- cubic In2O3, F at an interstitial site adjacent to substitutional C on the O site (F_i–C_O): DFT-HSE06 (remark: C_O–F_i(+3) can rearrange into a lower defect; C_O–F_i(+3) may not be converged; C_O(+6) may not be converged; F_i(+1) can rearrange into a lower defect; F_i can rearrange into a lower defect) E_bind for Fermi level at the host's own trapped hole's level (positive means attraction) -2.20 eV
- monoclinic Ba2YAg5S6(010) slab (C2/m), outermost layer Ba2YAg5S6, subsurface Ba2YAg5S6: DFT-r2SCAN mean tensile surface stress (τ_11 + τ_22)/2 0.3 N/m
- cubic Fr2TlInF6 (Fm-3m), neutral In monovacancy (VIn), In-rich limit: DFT-r2SCAN defect formation energy without geometry optimisation 12.95 eV, change in total magnetization 1 μ_B
- wolframite-type GaTaO4 (P2/c), Ga monovacancy (VGa): DFT-HSE06 (remark: further charges may be stable) transition level (+2/0) above E_v 1.32 eV, transition level (+2/0) below E_c 3.86 eV, acceptor level (0/-1) above E_v 1.51 eV, acceptor level (0/-1) below E_c 3.67 eV, transition level (-1/-3) above E_v 1.58 eV, transition level (-1/-3) below E_c 3.61 eV
- monoclinic TlNdP2S7(110) slab (P2_1/c), outermost layer S, subsurface TlS, from the bulk band edges: r2SCAN+rVV10 (remark: 4f levels left out) ionization energy 6.38 eV
- SrBe3O4 (P-62c), N on O's site, site 6g at 0.33 0 0: r2SCAN with HSE06 band edges double donor level (+2/+1) above E_v 1.04 eV, double donor level (+2/+1) below E_c 4.69 eV, donor level (+1/0) above E_v 1.07 eV, donor level (+1/0) below E_c 4.66 eV, acceptor level (0/-1) above E_v 2.73 eV, acceptor level (0/-1) below E_c 2.99 eV
- Heusler ScPt2In(100) slab, outermost layer ScIn, subsurface 2 Pt and, on the other side, outermost layer 2 Pt, subsurface ScIn: DFT-r2SCAN average surface energy 1.69 J m-2, tensile surface stress averaged over both faces and all in-plane directions 1.9 N/m
- tetragonal Ag3InGa2Se6(103) slab (I-4), outermost layer 3 Ag, subsurface Se, from the bulk band edges: r2SCAN+rVV10 EA 4.81 eV